Within LDA, Bi2Ti4Sb5As [Amm2, No. 38] (biaxially strained by +1.2% in the (010) plane) is found to have a DOS near EF (about ±0.4 eV) of 0.490 states/eV per atom, a strain energy per atom of 3.700 meV atom⁻¹ and an avg. in-plane stress (+ = tension) of 2.268 GPa.

Within HSE06, GaNiTi [P-62m, No. 189] is found to have a DOS near EF (about ±0.4 eV) of 0.380 states/eV per atom.

Within PBEsol, MgMo2S4 [Fd-3m] is found to have a DOS near EF (about ±0.4 eV) of 0.983 states/eV per atom, a G_Hill of 9.63 GPa, a Young's modulus (Voigt–Reuss–Hill average) of 28.07 GPa, an elastic stiffness c11 of 117.1 GPa, an elastic stiffness c12 of 105.8 GPa and an elastic stiffness c44 of 13.71 GPa.

cobalt distannide (CoSn2) [I4/mcm, No. 140] was studied in PBEsol, where its DOS near EF (about ±0.4 eV) equals 0.563 states/eV per atom.

Ta2NbCN2 [Imm2] was studied in r2SCAN+SOC, where its DOS near EF (about ±0.4 eV) equals 0.228 states/eV per atom.

Within HSE06, In3N2P [P3m1, No. 156] (uniaxially strained by +1% along [11-20]) is found to have a DOS near EF (about ±0.4 eV) of 0.048 states/eV per atom, a strain energy per atom of 0.629 meV atom⁻¹ and a σ (uniaxial, tension positive) of 1.165 GPa.

Within HSE06+D3(BJ), AsP [P-3m1, No. 164] (remark: doubtful: it relaxed to a cell whose proportions differ from the given one's by over 8%) is found to have a DOS near EF (about ±0.4 eV) of 0.128 states/eV per atom.

Within SOGGA, V2ZnCa3O8 [R-3m, No. 166] is found to have a DOS near EF (about ±0.4 eV) of 0.412 states/eV per atom, a degree of spin polarisation around EF of 75.89 % and a highest spin magnetic moment among all atomic sites of 0.862 μB.